First-principles data

Calculations on Ti2CN (R-3m, no. 166) (+6.75% shear strain between [0001] and [11-20]) with r²SCAN yield an average nearest-neighbor distance ⟨d_NN⟩ of 2.076 Å, a minimum distance from C to its nearest neighbors of 2.092 Å and a longest C bond length in the first coordination shell of 2.170 Å.